DFT results

| Compound | Method | Remark | Result |
|---|---|---|---|
| Nb₃B₄(001) on top of Nb₃S₄(101̄0) | r2SCAN+rVV10 | - | work of separation 2.94 J/m²; shortest nearest-neighbour distance across the interface 2.38 angstrom; work function of Nb₃B₄ minus that of Nb₃S₄ -1.13 eV |
| GaAs(110)/SiGe(110) interface | r2SCAN+rVV10 with dielectric-dependent hybrid r2SCAN band edges | not checked against measurements | VBO (GaAs relative to SiGe) -0.35 eV; CBO (GaAs relative to SiGe) -0.02 eV |
| IrO₂(100) on top of AlTaO₄(010) | r2SCAN+rVV10 | - | shortest nearest-neighbour distance across the interface 1.80 angstrom; interface dipole potential step ΔV 0.78 eV |
| Pm-3m Ni3Ge(111) on R-3m Sr3V2O8(0001) | r2SCAN+rVV10 | this method failed a lab check: work of separation | work of separation 0.63 J/m² |
| TiSi₂(111) (Fddd)/AlGaAs₂(100) [zincblende (110)] stack | r2SCAN+rVV10 with HSE06 band edges | this method failed a lab check: a barrier's change between two metals on one substrate | electron barrier height 0.61 eV; hole barrier height 1.14 eV |
| MgAu on GaN(10-10) | r2SCAN with HSE06 band edges | this method failed its lab check | electron barrier height 1.04 eV; hole barrier height 2.12 eV |
| Ir(111) on top of Ta₅N₆(0001) | r2SCAN+rVV10 | - | work of separation 3.70 J/m²; shortest nearest-neighbour distance across the interface 2.71 angstrom; work function of Ir minus that of Ta₅N₆ 1.65 eV |
| Ti5Si3 on In2AsP(110) | DFT (r2SCAN) | - | interface energy E_int 0.30 J/m² |
| bilayer with Bi₂Se₃ on top of phosphorene | r2SCAN+rVV10 | unreliable, as it has next to no gap | Eb 16.48 meV/Å²; interlayer spacing 3.376 angstrom; potential step due to the interface dipole 0.024 eV |
| BaMg₂Bi₂(0001)/BeO(112̄0) interface | r2SCAN+rVV10 with HSE06 band edges | - | VBO (BaMg₂Bi₂ relative to BeO) 5.78 eV; CBO (BaMg₂Bi₂ relative to BeO) -3.24 eV |
| WB₂/InAlP₂(001) interface | DFT (r2SCAN) | - | interface energy E_int 1.76 J/m² |
| Ba₂CaWO₆(101)/Cu₂O(111) interface | r2SCAN+rVV10 with HSE06 band edges | - | VBO (Ba₂CaWO₆ relative to Cu₂O) -1.11 eV; CBO (Ba₂CaWO₆ relative to Cu₂O) 1.18 eV |
| InP with an a-B₂O₃ overlayer | dielectric-dependent PBE0 | a learned potential made the glass; this method failed its lab check | calculated gate dielectric bandgap 10.383 eV |
| MoP(101̄1) on top of Ti₃AlC(100) | r2SCAN+rVV10 | - | work of separation 4.14 J/m²; shortest nearest-neighbour distance across the interface 2.12 angstrom; work function of MoP minus that of Ti₃AlC -0.18 eV |
| TiSi/Si(111) interface, with Sc segregated at the interface | r2SCAN with HSE06 band edges | this method failed its lab check | electron barrier height 0.44 eV; hole barrier height 0.68 eV |
| P-4m2 Si3Ge(112) [diamond structure (110)] on I-42d CuAlSe2(110) | r2SCAN+rVV10 | - | work of separation 1.81 J/m²; smallest atom-to-atom distance between the two slabs 2.24 angstrom; interfacial dipole shift 0.26 eV |